1. rhombohedral As2B5Bi2Sb (space group R3m), ε_biax = +2% in the (0001) plane: MACE-MPA-0 (machine-learned potential) cell volume per atom 17.7 Å³/atom
2. rhombohedral Rb4STe (space group R-3m): DFT (r2SCAN) (remark: without LO-TO splitting) highest phonon wavenumber at q = 0 (without LO–TO splitting) 163 cm^-1
3. orthorhombic Hf2MoN (space group Immm): SevenNet-l3i5 (machine-learned potential) E_f -0.72 eV atom⁻¹
4. GaAl4N5 (space group I-4), at 5 GPa: DFT-PBEsol lowest optical phonon frequency at Γ (imaginary shown as negative) 248.4 cm^-1, direction-averaged lattice contribution to the thermal conductivity at 300 K 105.7 W/(m·K), phonon thermal conductivity perpendicular to the c-axis at 300 K 108.6 W/(m·K), phonon thermal conductivity along the c-axis at 300 K 99.99 W/(m·K), lattice thermal conductivity (κ_xx + κ_yy + κ_zz)/3 at 300 K with one isotope per element 109.5 W/(m·K)
5. trigonal Au2BaMgO8V2 (space group P-3): DFT-PBEsol E_f -1.99 eV atom⁻¹
6. orthorhombic B2HfW (space group Amm2): hybrid DFT (HSE06) calculated electronic band gap 0.00 eV
7. cubic Ba4O3 (space group P-43m): DFT (r2SCAN) a 6.057 Å, volumetric mass density 4.463 g/cm³, mean nearest-neighbor separation 2.568 Å
8. hexagonal Ge2Mn3Sn (space group P6/mmm): SevenNet-l3i5 (machine-learned potential) (remark: without LO-TO splitting) highest phonon wavenumber at q = 0 (without LO–TO splitting) 301 cm^-1
9. rhombohedral HfO6SnZn2 (space group R3): GW (G0W0 from PBEsol) calculated electronic band gap 4.08 eV
10. Al2BiSbTe4 (space group P2/m): DFT (LDA) density of states within about 0.2 eV of the Fermi energy 0.449 states/eV per atom
11. rhombohedral Lu6S12W (space group R-3): hybrid DFT (HSE06) (remark: doubtful: it includes the strain energy of another functional's geometry) E_f -1.72 eV atom⁻¹
12. rhombohedral indium(III) oxide (space group R3m): DD-r2SCANH calculated direct gap E_g,dir 3.233 eV; vs experiment: In2O3 (cubic bixbyite, Ia-3): optical gap 3.75 eV